Calculated properties

reduced-density amorphous InGaZnO$_4$ (ρ = 5.24 g cm⁻³), O atom (neighbours Zn at 1.97 Å (which has 4 O), In at 2.14 Å (3 O), In at 2.19 Å (6 O), In at 2.25 Å (5 O); 2.92 Å from the defect) at an O vacancy holding one H (charge 0; as H on metal; the missing O was bonded to 2 In and 2 Zn; nearest metals Zn at 1.8 Å, Zn at 2.0 Å, Ga at 3.3 Å, In at 3.3 Å and In at 3.4 Å)
functional: LAK on r2SCAN geometries
remark: not checked against measurements; a learned potential made the glass; it may ionize in a larger cell; this form is never the stable one in HSE06
one-third of the trace of the ¹⁷O hyperfine tensor: -107 MHz
smallest-magnitude ¹⁷O A-tensor principal component: -90.0 MHz
intermediate-magnitude principal component of the oxygen-17 hyperfine interaction: -91.0 MHz
largest-magnitude principal component of the oxygen-17 hyperfine interaction: -139 MHz

In-Ga-Zn oxide (amorphous, 2:3:1 metal atomic ratio), O atom (neighbours Ga at 1.81 Å (which has 3 O), Ga at 1.88 Å (4 O), Ga at 2.07 Å (4 O); 1.85 Å from the defect) at an O vacancy holding one H (charge 0; as H on metal; the missing O was bonded to 1 In and 2 Ga; nearest metals Ga at 1.7 Å, In at 2.2 Å, Ga at 2.4 Å, Ga at 3.4 Å and Ga at 3.8 Å)
functional: LAK on r2SCAN geometries
remark: not checked against measurements; a learned potential made the glass; this form is never the stable one in HSE06
one-third of the trace of the ¹⁷O hyperfine tensor: -62.1 MHz
smallest-magnitude ¹⁷O A-tensor principal component: -48.9 MHz
intermediate-magnitude principal component of the oxygen-17 hyperfine interaction: -49.6 MHz
largest-magnitude principal component of the oxygen-17 hyperfine interaction: -87.9 MHz

indium gallium oxide (amorphous, 1 In per 2 Ga), O atom (neighbours Ga at 1.80 Å (which has 3 O), In at 2.10 Å (6 O), In at 2.24 Å (7 O); 2.86 Å from the defect) at an O vacancy with one H 2.4 Å away (charge 0; as H on metal; the missing O was bonded to 2 In and 1 Ga; the metals nearest to the vacant site are Ga at 1.7 Å, In at 2.0 Å, In at 2.6 Å, In at 3.1 Å and Ga at 3.5 Å)
functional: r2SCAN meta-GGA
remark: not checked against measurements; a learned potential made the glass; this form is never the stable one in HSE06
one-third of the trace of the ¹⁷O hyperfine tensor: -49.4 MHz
smallest-magnitude ¹⁷O A-tensor principal component: -38.6 MHz
intermediate-magnitude principal component of the oxygen-17 hyperfine interaction: -38.7 MHz
largest-magnitude principal component of the oxygen-17 hyperfine interaction: -70.7 MHz

amorphous form of Ga$_2$O$_3$, O atom (neighbours Ga at 1.89 Å (which has 3 O), Ga at 1.89 Å (4 O), Ga at 1.97 Å (5 O); 2.98 Å from the defect) at an O vacancy holding one H (charge 0; as H on metal; the missing O was bonded to 3 Ga; nearest metals Ga at 1.8 Å, Ga at 2.3 Å, Ga at 2.8 Å, Ga at 3.1 Å and Ga at 3.6 Å)
functional: LAK on r2SCAN geometries
remark: not checked against measurements; a learned potential made the glass; this form is never the stable one in HSE06
one-third of the trace of the ¹⁷O hyperfine tensor: -73.0 MHz
smallest-magnitude ¹⁷O A-tensor principal component: -59.0 MHz
intermediate-magnitude principal component of the oxygen-17 hyperfine interaction: -59.0 MHz
largest-magnitude principal component of the oxygen-17 hyperfine interaction: -101 MHz

amorphous In-Ga-Zn oxide (In:Ga:Zn = 1:4:1), O atom (neighbours Ga at 1.84 Å (which has 4 O), Ga at 1.85 Å (3 O), Zn at 1.97 Å (4 O); 3.04 Å from the defect) at an O vacancy with one H 4.3 Å away (charge 0; as H on metal; the missing O was bonded to 3 Ga; the metals nearest to the vacant site are Ga at 1.7 Å, Zn at 2.0 Å, In at 2.1 Å, Ga at 3.1 Å and Zn at 3.4 Å)
functional: r2SCAN meta-GGA
remark: not checked against measurements; a learned potential made the glass; this form is never the stable one in HSE06
one-third of the trace of the ¹⁷O hyperfine tensor: -47.9 MHz
smallest-magnitude ¹⁷O A-tensor principal component: -32.2 MHz
intermediate-magnitude principal component of the oxygen-17 hyperfine interaction: -32.7 MHz
largest-magnitude principal component of the oxygen-17 hyperfine interaction: -78.6 MHz

In-Ga-Zn oxide (amorphous, 3:2:1 metal atomic ratio), O atom (neighbours Ga at 1.82 Å (which has 3 O), In at 2.15 Å (5 O), In at 2.20 Å (6 O); 3.65 Å from the defect) at an O vacancy holding one H (charge 0; as H on metal; the missing O was bonded to 1 In, 1 Ga and 2 Zn; nearest metals Zn at 1.9 Å, Ga at 1.9 Å, Zn at 2.4 Å, In at 2.4 Å and Ga at 2.6 Å)
functional: LAK on r2SCAN geometries
remark: not checked against measurements; a learned potential made the glass; this form is never the stable one in HSE06
one-third of the trace of the ¹⁷O hyperfine tensor: -30.0 MHz
smallest-magnitude ¹⁷O A-tensor principal component: -17.7 MHz
intermediate-magnitude principal component of the oxygen-17 hyperfine interaction: -17.9 MHz
largest-magnitude principal component of the oxygen-17 hyperfine interaction: -54.5 MHz

indium gallium oxide (amorphous, 1 In per 5 Ga), O atom (neighbours Ga at 1.87 Å (which has 4 O), Ga at 1.89 Å (4 O), In at 2.17 Å (4 O); 6.4 Å from the defect) at an O vacancy holding one H (charge 0; as H on metal; the missing O was bonded to 1 In and 2 Ga; nearest metals Ga at 1.9 Å, In at 2.2 Å, Ga at 2.3 Å, Ga at 3.1 Å and Ga at 3.5 Å)
functional: LAK on r2SCAN geometries
remark: not checked against measurements; a learned potential made the glass; this form is never the stable one in HSE06
one-third of the trace of the ¹⁷O hyperfine tensor: -65.4 MHz
smallest-magnitude ¹⁷O A-tensor principal component: -56.3 MHz
intermediate-magnitude principal component of the oxygen-17 hyperfine interaction: -56.4 MHz
largest-magnitude principal component of the oxygen-17 hyperfine interaction: -83.5 MHz